Calculated properties

(2×1)-reconstructed Si(100) carrying one F on every dimer atom, etch step (*Si)SiF3 → *SiF + SiF2(g) (SiF2 leaving; once the site has reacted with 2 F2; Ge in place of one of the site's Si neighbours), 1.18 nm^2 surface supercell by transition-state theory on HSE06-D3(BJ)//r2SCAN+rVV10 (remark: r2SCAN+rVV10 missed its lab check on barriers; the products lie above the transition state) → log10 of the rate constant of crossing the barrier in s⁻¹ (25 °C) -25.3, log10 of the rate constant of crossing the barrier in s⁻¹ (250 °C) -8.8, log10 of the rate constant of crossing the barrier in s⁻¹ (600 °C) 0.0